{"compound": "Ag3 F8 Zr1", "space_group": "Pm-3m, no. 221", "method": "r2SCAN", "saturation magnetization [T]": 0.072, "P(E_F) [%]": -100}
{"compound": "Co1 F6 Pd1", "space_group": "R-3, no. 148", "method": "r2SCAN+U", "saturation magnetization [T]": 0.36}
{"compound": "Rb3NaU3S8", "space_group": "R-3m", "method": "r2SCAN+rVV10", "saturation magnetization [T]": 0.16}
{"compound": "Bi15 O48 Sr1 Ti12", "space_group": "P1, no. 1", "method": "r2SCAN", "saturation magnetization [T]": 0.012}
{"compound": "Ba8 In2 Sn1", "space_group": "Immm, no. 71", "method": "r2SCAN", "saturation magnetization [T]": 0.036, "P(E_F) [%]": 32}
{"compound": "Cr1 In1 Ni6", "space_group": "P4/mmm, no. 123", "method": "r2SCAN", "saturation magnetization [T]": 0.17, "P(E_F) [%]": 80}
{"compound": "Ag1 Pd12 Pt3", "space_group": "P4/mmm, no. 123", "method": "r2SCAN", "saturation magnetization [T]": 0.26, "P(E_F) [%]": -41}
{"compound": "Li2 O6 Os1 Rh1", "space_group": "R3, no. 146", "method": "r2SCAN", "saturation magnetization [T]": 0.088, "P(E_F) [%]": 43}
{"compound": "Hg1 Rb2 Se8 U3", "space_group": "P1, no. 1", "method": "r2SCAN+rVV10", "saturation magnetization [T]": 0.048}
{"compound": "Ca1 Sr8", "space_group": "I4/mmm, no. 139", "method": "r2SCAN", "saturation magnetization [T]": 0.034, "P(E_F) [%]": -7}
{"compound": "Pa2 S3 Y1", "space_group": "I4/mmm, no. 139", "method": "r2SCAN", "saturation magnetization [T]": 0.054, "P(E_F) [%]": 34}
{"compound": "Br2 Cl4 Cs2 Np1", "space_group": "I4/mmm, no. 139", "method": "r2SCAN+rVV10", "saturation magnetization [T]": 0.12}
{"compound": "V5Cr4Ni", "space_group": "P4/mmm", "method": "r2SCAN", "saturation magnetization [T]": 0.053, "P(E_F) [%]": -64}
{"compound": "YbFe2Ge2", "space_group": "I4/mmm", "method": "r2SCAN", "saturation magnetization [T]": 0.72, "P(E_F) [%]": -8}
{"compound": "PbSnVCl6", "space_group": "P-31c", "method": "r2SCAN+U+rVV10", "saturation magnetization [T]": 0.14}
{"compound": "Ag2 Br6 Pu1", "space_group": "P2_1/c, no. 14", "method": "r2SCAN+rVV10", "saturation magnetization [T]": 0.18}